HfIN (R-3m, rhombohedral) was studied in r²SCAN+rVV10, where its heat capacity per unit mass at constant volume and 298 K equals 0.197 J/g·K.

Within r²SCAN+rVV10, ordered Ga0.8Al0.2Sb (R3m, rhombohedral) is found to have a heat capacity per unit mass at constant volume and 298 K of 0.257 J/g·K.

Within r²SCAN, KNbS2 (P6_3/mmc, hexagonal) is found to have a heat capacity per unit mass at constant volume and 298 K of 0.453 J/g·K.

Within r²SCAN, AgAl5S8 (F-43m, cubic) is found to have a heat capacity per unit mass at constant volume and 298 K of 0.603 J/g·K.

Within r²SCAN, Zn(IO3)2 (P21) is found to have a heat capacity per unit mass at constant volume and 298 K of 0.422 J/g·K.

Within r²SCAN, AlBaGaO4 (C2, monoclinic) is found to have a heat capacity per unit mass at constant volume and 298 K of 0.436 J/g·K.

Within r²SCAN, BaPr2S5Zn (I4/mcm, tetragonal) is found to have a heat capacity per unit mass at constant volume and 298 K of 0.325 J/g·K.

InAlCrF6 (C2) was studied in r²SCAN+U, where its heat capacity per unit mass at constant volume and 298 K equals 0.605 J/g·K.